1. O vacancy in the interfacial region between HfO₂ and the In-terminated InP(001) substrate, 0.3 Å into the amorphous HfO2 from interface 1, the upper cation-terminated (001) face of InP against HfO2, at a site bonded to 1 Hf + 2 In, Fermi level at the VBM of InP, against O2 molecules: HISS (remark: one site in one model; includes a wider rearrangement of the stack; not converged with the cell's size; a lower structure may be missing; not checked against measurements) E_form(q = +2) -1.07 eV
2. stibnite Sb₂S₃ (No. 62), Mg_Sb defect, at the 4c position, 6 × S at ⟨d⟩ = 2.84 Å, Δμ = 0 for every species exchanged, relative to its elemental phase: rev-vdW-DF2 with HSE06 band edges (remark: not checked against measurements) formation energy with the Fermi level at midgap -1.88 eV, thermodynamically stable charge state at EF = E_VBM + Eg/2 -1 e
3. ZB GaAs, Zn_Ga-Hᵢ, charge 0, atom: Zn with 1 H at 1.87 Å and 3 As at 2.38 to 2.39 Å, part of the defect: r²SCAN ground-state Bader charge of Zn 0.54 e
4. reaction Si2Cl6* → 2 SiCl3* on Si-terminated IrSi(011) (axes b < a < c) precovered with 7.6 Si per nm², supercell area of 1.57 nm²: optB88-vdW//rev-vdW-DF2 (remark: the same calculation in rev-vdW-DF2 missed its lab check on clean surfaces' barriers; only an estimate, as no saddle converged) intrinsic activation energy of the surface step, from the adsorbed reactant 0.94 eV, transition-state energy relative to the gas-phase reactant 0.21 eV
5. parallel bilayer of H-WTe2 on HfS2 with its upper layer shifted 5/6 of the cell's long diagonal from AbC CaC stacking, sites lettered from the bottom, anions in capitals, strained to a common lattice, AbC AbA is at 1/3: r2SCAN+rVV10 (remark: not checked against measurements; rough, as the gap is nearly or fully closed) energy relative to AbC AbA stacking 46.48 meV per unit cell, interlayer spacing d (between the facing atomic planes) 3.634 angstrom, ΔV (top vacuum − bottom vacuum) 283.2 mV
6. the reaction Cu(CF3C(O)CC(CF3)O)(hfac)* → Cu(hfac)* + CF3C(O)CC(CF3)O* on Al/Cu-terminated θ-CuAl2(101), hfac: hexafluoroacetylacetonate: optB88-vdW//rev-vdW-DF2 (remark: the same calculation in rev-vdW-DF2 missed its lab check; the surface itself rearranges) intrinsic activation energy of the surface step, from the adsorbed reactant 0.30 eV
7. Zr segregant at the Ta-terminated Mo(110)/WC-type TaN(0001) coincidence interface, one solute atom per 1.05 nm², with TaN strained 1.4% and -0.7% to fit a 15:14 surface-cell match at 0.4° rotation: GGA-PBEsol (remark: the same calculation in r2SCAN missed its lab check; an idealized interface, with no sites tried inside the TaN) solute-induced change in the work of separation per solute atom in the Rice-Wang model, solute on the TaN side after fracture (negative = embrittling) 0.27 eV
8. monoclinic HfO2 (P21/c), Ti on Hf's site next to interstitial N, net spin 0 μB at charge +1 and 1 μB at charge 0, in a metastable form at charge 0: r²SCAN (remark: one charge is never the lowest (negative U); this method missed its lab check) transition level ε(0/+1) measured from the VBM 3.11 eV, transition level ε(0/+1) measured down from the CBM 1.47 eV
9. amorphous In-Ga oxide (In:Ga = 2:1), Ga atom (bonded to 5 O; 4.00 Å from the defect) at an O vacancy (charge 0; the missing O was bonded to 1 In and 2 Ga; nearest metals In at 1.8 Å, Ga at 1.8 Å, Ga at 2.7 Å, Ga at 3.0 Å and In at 3.6 Å): r²SCAN (remark: such values missed their lab check; a learned potential made the glass; the structure isn't a minimum in HSE06; it may ionize in a larger cell) ⁷¹Ga C_Q 12.3 MHz, electric field gradient asymmetry parameter 0.33
10. AlN(101̄0) fully covered with Al-OH and N-H groups (one OH per top Al, one H per top N), surface Al atom (bonded to 3 N, and to 2 F of the adsorbate; 1.6 Å below the adsorbate-free surface's top heavy atom) beside reacted WF6 (turned into F6OW (with O from the slab, on Al)), adsorption density 1.08 nm⁻²: r2SCAN on r2SCAN+rVV10 geometries (remark: the surface is metastable, as it has a lower form; other products may be lower) ground-state Bader charge of Al 2.46 e, Bader charge on Al in the core-hole state, including the charge of the hole 2.82 e
11. non-crystalline ZnSnO₃, reaction Sn-O + H2O → Sn-OH + H-O of one molecule with one Sn-O bond, for one 2.29 Å Sn–O bond giving a low product, where the attacked Sn has 6 O nearest neighbours and the leaving O has 2 Zn and 2 Sn at 97°, 102° and 133° to the bond: r2SCAN+rVV10 (remark: this method missed its lab check on reaction energies; a learned potential made the glass; other bonds change too; the search is unsure in glasses with a metal; the attacked bond doesn't fully break) product-state energy with the free molecule plus empty glass as the zero of energy (negative = more stable) -0.42 eV
12. amorphous GaZnO_x (Ga/Zn = 5/1), O atom (bonded to 2 Ga and 1 Zn at 1.78 to 2.11 Å), defect-free, melt-quenched sample 4: HSE06 on r2SCAN geometries (remark: such values missed their lab check; a learned potential made the glass) ¹⁷O quadrupole coupling constant (C_Q) -4.95 MHz
13. a Si vacancy with N in place of C beside it near the interface of nitrided SiO2 on the polar faces of 4H-SiC, 3.2 Å into the 4H-SiC from interface 1, the Si face, (0001), of 4H-SiC against nitrided SiO2: HSE (remark: one site in one model; this method missed its lab check) isotropic hyperfine constant a_iso for C1̄3 on the atom carrying the most spin, charge state -1 55.1 MHz
14. pre-reactive complex for gas-phase ligand exchange between SiHCl(CH₃)₂ and AlH₃ to form SiH₂ClCH₃ and AlH₂(CH₃), spin-zero state: PBE0-D3(BJ)//ωB97X-D3(BJ) (remark: not checked against measurements) relative enthalpy at 298 K (vs. separated reactants) -46.7 kJ mol⁻¹
15. adsorbed AlH(CH₃)₂ splitting into adsorbed AlH(CH₃) and adsorbed CH₃ on the Al-terminated (110) facet of Al₃Ta, precovered with 3.6 N(CH₃)₂ nm⁻², supercell area of 1.4 nm²: harmonic transition-state theory on optB88-vdW//rev-vdW-DF2 (remark: the same calculation in rev-vdW-DF2 missed its lab check on clean surfaces' barriers; the layer rearranges into a higher form than its reference, and a lower one may exist; only an estimate, as no saddle converged) log10 k_fwd (s⁻¹) at 200 °C 11.1, log10 k_fwd (s⁻¹) at 300 °C 11.5, log10 k_fwd (s⁻¹) at 400 °C 11.7
16. amorphous GaZnO_x (Ga/Zn = 1/5), Zn atom (bonded to 4 O; 3.10 Å from the defect) at an O vacancy with one H 2.8 Å away (charge -1; as H on metal; the missing O was bonded to 1 Ga and 2 Zn; the metals nearest to the vacant site are Zn at 1.5 Å, Ga at 1.6 Å, Zn at 1.9 Å, Zn at 3.2 Å and Zn at 3.5 Å): r²SCAN (remark: not checked against measurements; a learned potential made the glass; metals trap two of the electrons, and in HSE06 such forms are almost never as stable as charge +1; without the cell's charged background, about 0.2 eV higher per unit of positive charge; with the core hole its sign may differ) initial-state Zn 1s core-level binding energy shift relative to the Zn average in the defect-free film -0.26 eV, initial-state contribution to the Zn 1s binding energy shift, referenced to the same atom with no defect present 0.15 eV
17. amorphous InZnO_x (In/Zn = 5/1), O atom (neighbours In at 2.12 Å (which has 6 O), In at 2.17 Å (5 O), In at 2.17 Å (5 O), In at 2.43 Å (6 O); 3.64 Å from the defect) at an O vacancy holding one H (charge +1; as H on metal; the missing O was bonded to 3 In; nearest metals In at 1.9 Å, In at 2.0 Å, In at 2.1 Å, Zn at 3.5 Å and In at 3.5 Å): r2SCAN ΔSCF (remark: not checked against measurements; a learned potential made the glass; without the cell's charged background, about 0.2 eV higher per unit of positive charge) XPS chemical shift ΔEb of the O 1s level relative to its mean in the defect-free film -0.30 eV
18. reconstructed clean β-Si₃N₄(0001) surface after adsorption of 2.7 HF molecules per nm², 1.50 nm² supercell: HSE06//r2SCAN+rVV10 (remark: a rebuilt layer, which a real surface needn't reach) valence band maximum of the slab's upper half relative to vacuum -6.68 eV, LUMO level of the upper half of the slab relative to vacuum -1.73 eV
19. amorphous In-Ga-Zn oxide (In:Ga:Zn = 4:2:3), In atom (neighbours O at 2.05, 2.06, 2.07, 2.09 and 2.52 Å; nearest metal Zn at 3.18 Å; 2.58 Å from the defect) at interstitial H (charge +1; as a hydroxyl; nearest metals In at 2.6 Å, In at 2.7 Å, In at 2.8 Å, In at 2.9 Å and Ga at 3.1 Å): LAK on r2SCAN geometries (remark: such values missed their lab check, which had only other elements; a learned potential made the glass) nuclear quadrupole interaction constant C_Q(¹¹⁵In) 160 MHz, electric field gradient asymmetry parameter 0.25
20. CoSi2 (Fm-3m), Re on Co's site, rich limits set by the pure elements or spontaneous vacancies, ignoring other compounds: r²SCAN (remark: not checked against measurements) dissolution energy of Re from bulk Re (Co-rich) 2.22 eV, dissolution energy of Re from bulk Re (Si-rich) 0.99 eV
21. amorphous InZnO_x (In/Zn = 1/5), O atom (bonded to 1 In and 3 Zn; 2.79 Å from the defect) at interstitial H (charge -1; as H on metal; nearest metals Zn at 1.7 Å, Zn at 1.8 Å, Zn at 2.2 Å, Zn at 2.7 Å and Zn at 2.7 Å): r²SCAN (remark: not checked against measurements; a learned potential made the glass; usually not the lowest form at this charge; without the cell's charged background, about 0.2 eV higher per unit of positive charge; with the core hole its sign may differ) initial-state O 1s core-level binding energy shift relative to the O average in the defect-free film 0.64 eV, initial-state contribution to the O 1s binding energy shift, referenced to the same atom with no defect present -0.11 eV
22. amorphous phase of In-Ga-Zn-O with 2:1:1 cation stoichiometry, hydroxyl's O at interstitial H (charge +1): HSE06 ΔSCF on r2SCAN geometries (remark: a learned potential made the glass; without the cell's charged background, about 0.2 eV higher per unit of positive charge; some sites aren't minima in HSE06; some sites include a lasting rearrangement of the glass) O 1s XPS binding-energy shift from the element's mean in the defect-free film (33-site average) 1.63 eV, shift in O 1s core-electron binding energy (ΔCEBE) from the O average of the film without defects, minimum of 33 sites 0.71 eV, highest of 33 site-resolved oxygen 1s binding-energy shifts, with the oxygen mean in the defect-free film taken as zero 2.37 eV, mean O 1s binding-energy shift of the 7 sites coordinated by 2 In and 1 Zn, referenced to the mean for O in the defect-free film 1.51 eV, site-averaged O 1s CLS in 3-fold indium coordination (8 sites, site BE minus mean O BE in the defect-free film) 1.72 eV
23. θ-Al2O3 (C2/m), interstitial Pt, in the lowest form on its migration path: HSE (remark: a rival form or path lies close; not checked against measurements) relaxation volume (charge state +2, electron reservoir at the VBM) 24.3 Å3, relaxation volume at charge +2, Fermi level at the bottom of the conduction band 38.8 Å3
24. TiSi(210) slab with one Ga atom substituted at the Ti site 3.1 Å below its Si/Ti-terminated surface, b < c < a setting, Ga moves off the lattice site on relaxation: RPBE on rescaled rev-vdW-DF2 geometries (remark: the same calculation in rev-vdW-DF2 missed its lab check on pure metals) substitution energy of Ga for Ti (Ga referenced to gas-phase GaH₃ minus 3/2 H₂, Ti to solid Ti) 1.84 eV, ΔE_seg (this site minus the equivalent site at 5.1 Å depth) -0.46 eV